[revM06] monoclinic BiGaO₃ (space group Cm), under biaxial strain of +2% in the (001) plane, other dimensions fixed: theoretical band gap = 5.4 eV
[DFT-r2SCAN] monoclinic Ca₃NF₃ (space group P2₁/m): theoretical band gap = 2.6 eV
[DFT-PBEsol] SrPtAl (space group P-62m): theoretical band gap = 0.0 eV
[TPSSh] cubic Ba₂FeH₆ (space group Fm3̄m): theoretical band gap = 2.6 eV
[M05-2X] orthorhombic SrCuBiS₃ (space group Cmcm): theoretical band gap = 4.6 eV
[evGW0@r2SCAN] tetragonal MgIn₂SnAs₄ (space group I4̄2m), +1.5% biaxial strain parallel to (001): theoretical band gap = 0.8 eV
[mTASK] monoclinic AlNbO₄ (space group P2/c): theoretical band gap = 4.4 eV
[LAK] monoclinic Pb₃SnS₄ (space group C2/m): theoretical band gap = 0.9 eV
[PBEsol+DMFT] tetragonal HfTiIr₂Zn₂Ga₂ (space group P4̄m2): theoretical band gap = 0.0 eV
[r2SCAN+rVV10] L21 VMn₂Si, under 7.5 GPa pressure: theoretical band gap = 0.0 eV
[DFT-HSE06] Sr2AgAuO4 (space group C2/m): theoretical band gap = 1.9 eV
[HISS+SOC] triclinic In₂GaAlSb₂As₂ (space group P1): theoretical band gap = 1.2 eV
[rVV10] trigonal Ti₂SnS₂Se₄ (space group P3m1), with the lattice vectors of Hf₂SnS₂Se₄ (remark: doubtful: the gap is so narrow that the bands may be crossed or inverted): theoretical band gap = 0.1 eV
[DFT (LDA)] monoclinic Ca₃CoC₄ (space group C2/m), +1% biaxial strain parallel to (100): theoretical band gap = 0.0 eV
[rVV10] trigonal Ta₂Te₃Se (space group P3̄m1): theoretical band gap = 0.0 eV
[HISS+SOC] Mo2IrNi (space group I4/mmm): theoretical band gap = 0.0 eV